Simulation summary

A neutral cobalt vacancy in Co₂Ga₂Sn intermetallic (P3̄m1) (30-atom supercell, referenced to the pure elements) was studied in MACE-MPA-0 (machine-learned potential), where its defect formation enthalpy ΔHf equals 0.21 eV.